crystal; space group; method; critical shear strain γ_c at peak stress [%]; ideal shear strength on the (001) plane along the a axis [GPa]
Mn4YB4; #13; r²SCAN; 20; 12.3
GaTa5B2; #140; r²SCAN; 20; 27.3
CoCr9B6; #87; r²SCAN; 16; 26.0